* Ir2Rh(001) surface in I4_1/amd, 5.7-Å-thick slab: LDA DOS within ~0.2 eV of EF 1.417 states/eV per atom
* Li4NpO5 in I4/m, neutral O vacancy (next to 5 Li and 1 Np), 30 atoms per supercell: GGA-PBEsol (remark: doubtful) maximum site-projected spin moment 1.747 Bohr magnetons
* LaCoGe2, film, in (001) orientation,, ~8 Å thick: GGA-PBEsol DOS within ~0.2 eV of EF 0.859 states/eV per atom
* HfMnIr2 in Pmmm, neutral Ir vacancy (site 2 of 2), 32-atom cell, from the pure elements: r²SCAN formation energy 2.50 eV
* 1T-zirconium ditelluride in P-3m1, vanadium substituting for Zr, 1 of 9 replaced: r2SCAN+D3(BJ)+SOC DOS within ~0.4 eV of EF 0.317 states/eV per atom, net μ_spin per cell 2.116 Bohr magnetons, maximum site-projected spin moment 2.123 Bohr magnetons, highest atom-resolved orbital moment mL in absolute value 0.086 Bohr magnetons
* Rb2Au2SeTe in Amm2, (010) surface, 3.5 Å film: GGA-PBEsol (remark: doubtful: the cells may differ in a second way, such as a distortion that only some of them made, so their differences needn't come from the stated change) IP 4.16 eV
* V2Ru3Ir3 in P-6m2, neutral Ru vacancy, pure-element reservoirs, 24-atom supercell: HSE (remark: doubtful: it includes the strain energy of another functional's geometry) formation energy 2.50 eV
* In4GaAl2As7 in R3m, neutral Al vacancy (site 2 of 2), 42-atom cell: BEEF-vdW (remark: doubtful) net μ_spin per cell 0.038 Bohr magnetons, maximum site-projected spin moment 0.005 Bohr magnetons
* YCoAl2(001) surface in Cmcm, 7.0-Å-thick slab: HSE (remark: doubtful: it includes the strain energy of another functional's geometry) γ_surf 1.66 J/m2
* Mg3HfPd4(110) surface in P4/mmm, 11.5-Å-thick slab: WC calculated band-gap energy 0.00 eV
* BaAu2GaAl(100) surface in P4/nmm, 6.9-Å-thick slab: r2SCAN+SOC WF 3.29 eV
* Sc8TaSbS4 in Amm2: vdW-DF-cx DOS within ~0.4 eV of EF 0.768 states/eV per atom
* ScAl2N3 in P3m1, neutral Sc vacancy (site 2 of 2), 48 atoms per supercell: optPBE-vdW (remark: doubtful: the moment doesn't fit the electron count, so bands are partly filled on this k-mesh) net μ_spin per cell 1.947 Bohr magnetons, maximum site-projected spin moment 0.389 Bohr magnetons
* SbGaO3 in Cm: HSE a 5.355 Å, cell parameter along the b axis 5.278 Å, unit-cell parameter c 4.691 Å, ρ 6.019 g/cm3, mean distance to the closest neighbouring atom 1.911 Å, average distance between Sb and its 5 nearest neighbours 2.295 Å
* La2FeAlO6 in C2/m, Zn substituting for Al, 1 of 4 replaced: GGA-PBEsol (remark: not the ground state) substitution energy E_sub 4.58 eV
* TlSe-type InGaTe2 in I4/mcm, Cu substituting for Ga, 1 of 8 replaced: MS0 (remark: doubtful: it includes the strain energy of another functional's geometry) substitution energy E_sub 1.15 eV